- ordered Na$_{0.4}$Li$_{0.6}$F in I4/mmm, -1.5% biaxial strain in the (001) plane: DFT (PBEsol) electron effective mass m* 0.79 m_0
- ordered Ge$_{0.5625}$Si$_{0.4375}$ in Cm: DFT (PBEsol) formation enthalpy 0.01 eV per atom
- Li4Sr in P63/mmc, +2.4% uniaxial strain along [0001], other dimensions held: DFT (PBE) electronic density of states near the Fermi level (within about 0.4 eV) 0.643 states/eV per atom, strain energy E$_s$ 0.963 meV per atom, uniaxial stress (+ tensile, − compressive) 0.448 GPa
- PbHgSeTe in P3m1: DFT (PBE) (remark: without LO-TO splitting) ω$_{max}$(Γ) 139 cm-1